DFT results

Q: What does r²SCAN+rVV10 give for a neutral S vacancy (V_{S}) in anorpiment (As2S3) (space group P-1) (2i site at (0.1, 0.08, 0.12), S-rich conditions)?
A: The ΔEf without atomic relaxation is 1.79 eV and the ΔM_tot is 0.0 μB.

Task: estimate the r2SCAN result for a neutral Mn vacancy (V_{Mn}) in Mn5Ge2 (space group Ibam) (Wyckoff 4a, (x, y, z) = (0, 0, 0.25), Mn-rich chemical potentials).
Answer: ΔEf without atomic relaxation 0.67 eV and ΔM_tot 0.1 μB

Task: estimate the r2SCAN result for a neutral Te vacancy in Nb5Te4 (space group I4/m) (Te-rich).
Answer: ΔEf without atomic relaxation 3.44 eV and ΔM_tot 0.0 μB

Q: What does r2SCAN give for a neutral Ru vacancy (V_{Ru}) in alpha-RuP4 (Ru-rich regime)?
A: The ΔEf without atomic relaxation is 4.85 eV and the ΔM_tot is 0.0 μB.

Task: estimate the r2SCAN result for a neutral Ag vacancy (V_{Ag}) in Ag2TeS3 (space group Cc) (Wyckoff 4a, (x, y, z) = (0.0, 0.28, 0.46), Ag-rich chemical potentials).
Answer: ΔEf without atomic relaxation 1.18 eV

Task: estimate the r²SCAN+rVV10 result for a neutral Cd vacancy (V_{Cd}) in Cd4Te3Se (space group Pmm2) (Wyckoff 1a, (x, y, z) = (0, 0, 0), Cd-rich chemical potentials).
Answer: ΔEf without atomic relaxation 3.27 eV and ΔM_tot 0.0 μB

Task: estimate the r2SCAN result for a neutral Bi vacancy (V_{Bi}) in Bi4Ti3O12 (space group Pc) (Wyckoff 2a, (x, y, z) = (0.45, 0.25, 0.74), Bi-rich chemical potentials).
Answer: ΔEf without atomic relaxation 8.17 eV and ΔM_tot 1 μB

Q: What does r2SCAN give for a neutral B vacancy (V_{B}) in CuBSeS (space group Cc) (B-rich regime)?
A: The ΔEf without atomic relaxation is 1.75 eV.